Simulation summary

NiMo$_2$ (Fm$\bar{3}$m) by SCAN => DOS near E$_F$ (about ±0.2 eV) 1.247 states/eV per atom
LiInO$_2$ (R$\bar{3}$m) by DFT (LDA) (remark: doubtful: it includes the strain energy of another functional's geometry) => structural energy difference relative to the P4/mmm form -258.5 meV/atom
BaSrHf2O6 (P4/mmm) by DFT-PBE => effective mass of electrons 0.46 m₀
AlN, nanosheet, uniaxial Δa/a$_0$ = +1.6% at fixed transverse dimensions, with a the shortest lattice vector by DFT-PBEsol => ionization potential 5.4 eV